## 4H-SiC [P63mc], Zn on Si's site, 4H polytype, hexagonal (h) Si site, charge -1, 1 unpaired electron
DFT (PBEsol) results
remark: its small supercell probably lowers the symmetry; rough, as its electronic state depends on the k-points
nearest-neighbor Zn–C distance: 1.99 Å
Zn–C distance to the 2nd nearest C atom: 2.01 Å
distance from Zn to each of its 3rd to 4th closest C neighbors: 2.04 Å